First-principles data

We ran MACE-MPA-0+D3(BJ) (machine-learned potential) on As1 Ga3 P2 (P3m1) (+3% (0001) biaxial strain) and found that its strain-induced change in total energy is 19.31 meV per atom and its ⟨σ∥⟩ (tension positive) is 4.690 GPa.
When cubic cadmium(II) selenide (F-43m) (ε = -2.4% along [111], all other strain components zero) is calculated with Stillinger-Weber (force field), the strain-induced change in total energy is 5.155 meV per atom and the axial stress under uniaxial loading (tensile positive) is -2.514 GPa.
When Bi1 Li1 Rb2 (Cmcm) (+1% (001) biaxial strain) is calculated with PET-OMat-S (machine-learned potential), the strain-induced change in total energy is 0.487 meV per atom and the ⟨σ∥⟩ (tension positive) is 0.191 GPa.
When B4 zinc monoxide (-2.25% (10-10) biaxial strain) is calculated with r2SCAN+D4, the strain-induced change in total energy is 6.751 meV per atom and the ⟨σ∥⟩ (tension positive) is -4.040 GPa.
When Al4 C2 S1 Se1 (I-4) (under +5.4% shear between [100] and [001]) is calculated with DFT-r2SCAN, the strain-induced change in total energy is 14.41 meV per atom and the shear stress component is 5.406 GPa.
We ran DFT-PBEsol on Ga1 In1 S2 (Pmn2_1) (-0.8% axial strain in the [010] direction) (remark: doubtful: it relaxed to a cell whose proportions differ from the given one's by over 8%) and found that its strain-induced change in total energy is 0.441 meV per atom and its axial stress under uniaxial loading (tensile positive) is -0.833 GPa.
We ran DFT-r2SCAN on Na4ZnAs2 (R-3m) (-2.4% biaxial strain in the (0001) plane) and found that its strain-induced change in total energy is 5.685 meV per atom and its ⟨σ∥⟩ (tension positive) is -1.491 GPa.
When wurtzite zinc monoselenide (P6_3mc) (+1% axial strain in the [11-20] direction) is calculated with Stillinger-Weber (force field), the strain-induced change in total energy is 0.537 meV per atom and the axial stress under uniaxial loading (tensile positive) is 0.784 GPa.
When Cu2ZnZrSe4 (I-42m) (+3% shear strain between [001] and [100]) is calculated with DFT-PBEsol, the strain-induced change in total energy is 0.657 meV per atom and the shear stress component is 0.323 GPa.
We ran DFT-r2SCAN on tungstia (Pm-3m) (+2.4% (111) biaxial strain) and found that its strain-induced change in total energy is 15.57 meV per atom and its ⟨σ∥⟩ (tension positive) is 7.552 GPa.
We ran DFT (LDA) on Al2PSb (Pmc21) (+2.4% uniaxial strain along [001]) and found that its strain-induced change in total energy is 5.408 meV per atom and its axial stress under uniaxial loading (tensile positive) is 3.011 GPa.
When Bi1 Co1 Zr1 (F-43m) (+2% axial strain in the [110] direction) is calculated with DFT (LDA), the strain-induced change in total energy is 3.898 meV per atom and the axial stress under uniaxial loading (tensile positive) is 3.296 GPa.
We ran DFT-r2SCAN on WMo2Cr (F-43m) (-2.25% biaxial strain in the (001) plane) and found that its strain-induced change in total energy is 28.22 meV per atom and its ⟨σ∥⟩ (tension positive) is -13.98 GPa.
We ran MACE-MPA-0 (machine-learned potential) on Cd5Se3Te2 (R3m) (+0.75% uniaxial strain along [0001]) and found that its strain-induced change in total energy is 0.291 meV per atom and its axial stress under uniaxial loading (tensile positive) is 0.381 GPa.
When Si7 Sn1 (Amm2) (+1.5% axial strain in the [001] direction) is calculated with DFT-r2SCAN, the strain-induced change in total energy is 1.794 meV per atom and the axial stress under uniaxial loading (tensile positive) is 1.788 GPa.
We ran optB88-vdW on rhombohedral Sb2Te3 (R-3m) (+0.8% uniaxial strain along [1-100]) and found that its strain-induced change in total energy is 0.311 meV per atom and its axial stress under uniaxial loading (tensile positive) is 0.378 GPa.
We ran optPBE-vdW on Cd3 Pb1 Se3 Te1 (Pmm2) ((010) plane strained biaxially by +3%, remaining dimensions unchanged) and found that its strain-induced change in total energy is 13.59 meV per atom and its ⟨σ∥⟩ (tension positive) is 2.132 GPa.
When boron monophosphide (P-6m2) (-1% axial strain in the [1-100] direction) is calculated with DFT (LDA), the strain-induced change in total energy is 1.881 meV per atom and the axial stress under uniaxial loading (tensile positive) is -3.891 GPa.
We ran DFT-PBEsol on CaAl2Te4 (P4/nbm) (-1% biaxial strain in the (001) plane) and found that its strain-induced change in total energy is 1.174 meV per atom and its ⟨σ∥⟩ (tension positive) is -0.638 GPa.
When rhombohedral tetraaluminium tricarbide (under +3.38% shear between [1-100] and [0001]) is calculated with DFT-PBEsol, the strain-induced change in total energy is 4.328 meV per atom and the shear stress component is 3.588 GPa.
When Al1 Cu1 (Pm-3m) (+1.6% (001) biaxial strain) is calculated with BEEF-vdW (remark: doubtful), the strain-induced change in total energy is -5.751 meV per atom.
When C3 Ge1 Si4 (Pmm2) (+2% (001) biaxial strain) is calculated with DFT-r2SCAN (remark: doubtful), the strain-induced change in total energy is 8.873 meV per atom.
We ran DFT-r2SCAN on Zn3CdO2S2 (C2) (+1% biaxial strain in the (001) plane) and found that its strain-induced change in total energy is 1.136 meV per atom and its ⟨σ∥⟩ (tension positive) is 1.113 GPa.
We ran PET-MAD-S 1.6 (machine-learned potential) on Ga1 Li1 Pt1 Zr1 (F-43m) (+1.5% (001) biaxial strain) and found that its strain-induced change in total energy is 2.001 meV per atom and its ⟨σ∥⟩ (tension positive) is 1.454 GPa.
We ran PET-OMat-S (machine-learned potential) on Cd5 Se1 Te4 (R3m) (-1% (0001) biaxial strain) and found that its strain-induced change in total energy is 1.427 meV per atom and its ⟨σ∥⟩ (tension positive) is -0.672 GPa.
We ran PET-OMAD-S (machine-learned potential) on AgInSe2 (R-3m) (+1.5% uniaxial strain along [1-100]) and found that its strain-induced change in total energy is 0.892 meV per atom and its axial stress under uniaxial loading (tensile positive) is 0.916 GPa.
When lanthanum orthotantalate (Cmc2_1) (-1.2% (010) biaxial strain) is calculated with DFT-PBEsol, the strain-induced change in total energy is 4.765 meV per atom and the ⟨σ∥⟩ (tension positive) is -4.802 GPa.
When BaSrScNbO6 (Cm) (+0.5% biaxial strain in the (001) plane) is calculated with DFT-PBEsol, the strain-induced change in total energy is 0.611 meV per atom and the ⟨σ∥⟩ (tension positive) is 1.459 GPa.
When Al3P2As (I-4m2) (+2% biaxial strain in the (001) plane) is calculated with DFT-r2SCAN, the strain-induced change in total energy is 6.788 meV per atom and the ⟨σ∥⟩ (tension positive) is 2.511 GPa.
When Ga1 Nb1 Pt1 (F-43m) (+2% axial strain in the [001] direction) is calculated with DFT (LDA), the strain-induced change in total energy is 2.953 meV per atom and the axial stress under uniaxial loading (tensile positive) is 2.722 GPa.
When Mg1 Se2 Zn1 (P-4m2) (+2.25% (001) biaxial strain) is calculated with DFT (LDA), the strain-induced change in total energy is 4.276 meV per atom and the ⟨σ∥⟩ (tension positive) is 1.309 GPa.
We ran vdW-DF2 on InB4NAs4 (R3m) (+2.4% biaxial strain in the (10-10) plane) and found that its strain-induced change in total energy is 13.04 meV per atom and its ⟨σ∥⟩ (tension positive) is 5.416 GPa.